Calculated properties

Within HSE06-D3(BJ)//r²SCAN+rVV10 with a ωB97M-V cluster correction, the reaction Si-H* + AlMe2Cl → Si-AlMeCl* + CH4 (ligand exchange on a hydrogen-ended surface) on dimerized silicon (100)-(2×1) with one Si–H bond per dimer atom (1.18 nm² surface cell) (remark: not checked against measurements) is found to have a reactant adsorption energy (negative if bound) of -0.65 eV, a final-state energy with the by-product desorbed, referenced to the isolated reactants of -0.61 eV, an E(adsorbed products before desorption) − E(separated reactants) of -0.83 eV and a desorption energy of the gas-phase product of 0.22 eV.